Computed values

* rhombohedral Ge6SiC (R3m, rhombohedral), -0.5% uniaxial strain along [0001]: HISS computed band gap 0.0 eV
* monoclinic InGaAlVAs4 (Pm, monoclinic), +0.8% uniaxial strain along [100]: r2SCAN+D3(BJ) computed band gap 0.3 eV
* monoclinic CoSr2I6 (C2/m, monoclinic): M08-SO computed band gap 4.7 eV
* monoclinic CaCu2Sn2 (C2/m, monoclinic), -1.5% uniaxial strain along [001], other dimensions held: DFT-HSE06 computed band gap 0.0 eV